Simulation summary

When B on Si's site with added H near the interface of SiO2 on Si0.75Ge0.25(001) strained to Si (3.5 Å deep in Si0.75Ge0.25, measured from interface 1) is calculated with HSE06 hybrid DFT (remark: one site in one model; this method missed its lab check), the isotropic part of the 73Ge hyperfine tensor at the atom with the largest spin, charge state -1 is -175.8 MHz.
We ran HSE06 hybrid DFT on a regular Ge-Ge bond with added 2 F near the interface of GeO2 on Ge(001) (1.1 Å into the Ge from interface 1) (remark: one site in one model; this method missed its lab check) and found that its isotropic part of the 73Ge hyperfine tensor at the atom with the largest spin, charge state +1 is -151.0 MHz.